A two-dimensional crystal of NbSSe was studied in PBE, where its density of states within about 0.2 eV of the Fermi level equals 0.931 states/eV per atom and its mean in-plane Young's modulus of the sheet equals 83.01 N/m.
Within rSCAN, TaSiC2 in P3m1 is found to have a density of states within about 0.2 eV of the Fermi level of 0.454 states/eV per atom and a mean Fermi velocity of 3.382 10⁵ m/s.
Within r²SCAN, Cs2HfZrBr6 in P-3m1, No. 164 is found to have a density of states within about 0.2 eV of the Fermi level of 0.487 states/eV per atom.
TaTi2Al6 in C222, No. 21 (20 GPa) was studied in PBEsol (remark: doubtful: the average over energy may be far from the value at the Fermi level itself, and can even change the other way), where its density of states within about 0.2 eV of the Fermi level equals 1.030 states/eV per atom.